Relaxed structures from a DFT study of these cases:
- Sc in place of one Ru atom 0.2 Å below the Ru/Si-terminated CsCl-type RuSi(110) surface
- Sc in place of one Ru atom 2.2 Å below the Ru/Si-terminated CsCl-type RuSi(110) surface
- Sc in place of one Ru atom 4.2 Å below the Ru/Si-terminated CsCl-type RuSi(110) surface

They can include metastable forms, forms that only their symmetry keeps from distorting, and reference structures, such as a clean host or a free molecule. Many lattices were held, and may come from another functional. Learned potentials proposed many of the starting structures, and made any amorphous part.

A slab (35 Ru, 1 Sc and 36 Si atoms), relaxed in rev-vdW-DF2 with the first 24 atoms held:
72
Lattice="8.7915 0 0 -2.9305 8.2887 0 0 0 23.9" pbc="T T F"
Ru 4.396 0 5.5
Si 1.954 0.691 5.5
Ru -0.488 1.381 5.5
Si 5.861 2.072 5.5
Ru 3.419 2.763 5.5
Si 0.977 3.454 5.5
Ru -1.465 4.144 5.5
Si 4.884 4.835 5.5
Ru 2.442 5.526 5.5
Si 0 6.216 5.5
Ru -2.442 6.907 5.5
Si 3.907 7.598 5.5
Si 0 0 7.572
Ru 6.349 0.691 7.572
Si 3.907 1.381 7.572
Ru 1.465 2.072 7.572
Si -0.977 2.763 7.572
Ru 5.373 3.454 7.572
Si 2.93 4.144 7.572
Ru 0.488 4.835 7.572
Si -1.954 5.526 7.572
Ru 4.396 6.216 7.572
Si 1.954 6.907 7.572
Ru -0.489 7.598 7.572
Ru 4.4 0 9.635
Si 1.956 0.695 9.642
Ru 8.293 1.377 9.621
Si 5.861 2.072 9.641
Ru 3.429 2.768 9.621
Si 0.975 3.45 9.642
Ru 7.322 4.144 9.634
Si 4.882 4.833 9.645
Ru 2.439 5.526 9.64
Si 0 6.217 9.645
Ru -2.439 6.907 9.641
Si 3.91 7.6 9.645
Ru 1.465 2.072 11.644
Si 0.009 0.019 11.738
Ru 6.361 0.696 11.711
Si 3.898 1.389 11.74
Si -0.968 2.755 11.74
Ru 5.361 3.449 11.711
Si 2.921 4.125 11.738
Ru 0.463 4.827 11.707
Si 6.833 5.532 11.722
Ru 4.396 6.217 11.714
Si 1.959 6.901 11.722
Ru -0.463 7.606 11.707
Ru -0.391 1.435 13.737
Ru 3.321 2.709 13.738
Ru 2.409 5.511 13.734
Ru -2.409 6.922 13.734
Ru 4.443 0.004 13.762
Si 1.958 0.676 13.849
Si 5.861 2.072 13.843
Si 0.973 3.468 13.849
Ru 7.279 4.14 13.762
Si 4.857 4.809 13.807
Si 0 6.217 13.823
Si 3.935 7.625 13.807
Ru 4.396 6.217 15.711
Ru 6.497 0.706 15.773
Ru 5.225 3.44 15.773
Ru 0.436 4.809 15.78
Ru -0.436 7.624 15.779
Si 4.123 1.228 15.942
Si 7.599 2.917 15.942
Si 2.901 4.375 16.043
Si 6.809 5.532 15.988
Si 1.983 6.902 15.989
Si 5.891 8.059 16.042
Sc 1.465 2.072 16.275

A slab (35 Ru, 1 Sc and 36 Si atoms), relaxed in rev-vdW-DF2 with the first 24 atoms held:
72
Lattice="8.7915 0 0 -2.9305 8.2887 0 0 0 23.9" pbc="T T F"
Ru 4.396 0 5.5
Si 1.954 0.691 5.5
Ru -0.488 1.381 5.5
Si 5.861 2.072 5.5
Ru 3.419 2.763 5.5
Si 0.977 3.454 5.5
Ru -1.465 4.144 5.5
Si 4.884 4.835 5.5
Ru 2.442 5.526 5.5
Si 0 6.216 5.5
Ru -2.442 6.907 5.5
Si 3.907 7.598 5.5
Si 0 0 7.572
Ru 6.349 0.691 7.572
Si 3.907 1.381 7.572
Ru 1.465 2.072 7.572
Si -0.977 2.763 7.572
Ru 5.373 3.454 7.572
Si 2.93 4.144 7.572
Ru 0.488 4.835 7.572
Si -1.954 5.526 7.572
Ru 4.396 6.216 7.572
Si 1.954 6.907 7.572
Ru -0.489 7.598 7.572
Ru 4.396 0 9.636
Si 1.953 0.691 9.635
Ru -0.484 1.382 9.642
Si 5.86 2.076 9.648
Ru 3.423 2.765 9.638
Si 0.976 3.458 9.649
Ru -1.465 4.145 9.63
Si 4.885 4.831 9.649
Ru 2.438 5.524 9.638
Si 0.001 6.213 9.648
Ru 6.346 6.907 9.643
Si 3.908 7.598 9.636
Ru 6.355 0.684 11.706
Si 3.914 1.388 11.714
Ru 1.482 2.071 11.71
Si -0.969 2.751 11.698
Ru 5.413 3.467 11.737
Si 2.931 4.145 11.721
Ru 0.448 4.823 11.737
Si 6.83 5.538 11.698
Ru 4.379 6.219 11.71
Si 1.948 6.902 11.714
Ru -0.494 7.606 11.706
Si 0 0 11.751
Ru 4.396 0.001 13.742
Ru -0.481 1.415 13.746
Ru 6.341 6.875 13.747
Si 1.948 0.691 13.848
Si 5.828 1.968 13.825
Ru 3.452 2.767 13.752
Si 1.095 3.401 13.831
Si 4.766 4.888 13.832
Ru 2.41 5.522 13.752
Si 0.034 6.322 13.825
Si 3.913 7.598 13.849
Sc -1.465 4.145 14.036
Ru 6.355 0.687 15.796
Ru 1.524 2.08 15.807
Ru 5.468 3.489 15.754
Ru 0.394 4.801 15.753
Ru 4.335 6.209 15.808
Ru -0.494 7.602 15.795
Si 2.93 4.145 15.912
Si 0 0 15.967
Si 3.939 1.368 15.973
Si 1.921 6.922 15.973
Si -0.867 2.527 16.268
Si 6.726 5.763 16.268

A slab (35 Ru, 1 Sc and 36 Si atoms), relaxed in rev-vdW-DF2 with the first 24 atoms held:
72
Lattice="8.7915 0 0 -2.9305 8.2887 0 0 0 23.9" pbc="T T F"
Ru 4.396 0 5.5
Si 1.954 0.691 5.5
Ru -0.488 1.381 5.5
Si 5.861 2.072 5.5
Ru 3.419 2.763 5.5
Si 0.977 3.454 5.5
Ru -1.465 4.144 5.5
Si 4.884 4.835 5.5
Ru 2.442 5.526 5.5
Si 0 6.216 5.5
Ru -2.442 6.907 5.5
Si 3.907 7.598 5.5
Si 0 0 7.572
Ru 6.349 0.691 7.572
Si 3.907 1.381 7.572
Ru 1.465 2.072 7.572
Si -0.977 2.763 7.572
Ru 5.373 3.454 7.572
Si 2.93 4.144 7.572
Ru 0.488 4.835 7.572
Si -1.954 5.526 7.572
Ru 4.396 6.216 7.572
Si 1.954 6.907 7.572
Ru -0.489 7.598 7.572
Si 1.934 0.745 9.575
Ru 8.288 1.387 9.644
Si 5.852 2.064 9.643
Ru 3.422 2.775 9.64
Ru 7.324 4.132 9.64
Si 4.893 4.844 9.643
Ru 2.457 5.52 9.644
Si 0.02 6.163 9.575
Si 3.907 7.598 9.64
Si 0.977 3.453 9.684
Ru -2.418 6.916 9.668
Ru 1.441 8.279 9.667
Ru 6.339 0.696 11.732
Ru 1.468 2.051 11.72
Ru 5.373 3.453 11.721
Ru 0.486 4.857 11.72
Ru 4.406 6.211 11.733
Si 8.677 0.038 11.751
Si 3.951 1.479 11.75
Si -0.964 2.767 11.762
Si 2.917 4.139 11.762
Si 6.794 5.427 11.75
Si 2.067 6.868 11.751
Sc -0.489 7.598 11.789
Ru -2.388 6.924 13.736
Ru 1.412 8.27 13.737
Ru 8.296 1.387 13.79
Ru 3.419 2.772 13.784
Ru 7.327 4.133 13.784
Ru 2.449 5.519 13.79
Si 5.855 2.065 13.895
Si 0.977 3.452 13.886
Si 4.89 4.841 13.895
Si 3.907 7.597 13.894
Si 1.932 0.751 14.006
Si 0.022 6.155 14.005
Ru 6.337 0.684 15.819
Ru 5.372 3.453 15.825
Ru 4.408 6.222 15.819
Ru 1.458 2.1 15.864
Ru 0.496 4.805 15.863
Ru -0.488 7.597 15.875
Si 8.787 0.007 16.014
Si 3.905 1.387 16.014
Si 7.797 2.752 16.033
Si 2.948 4.154 16.034
Si -1.952 5.52 16.014
Si 1.958 6.899 16.015
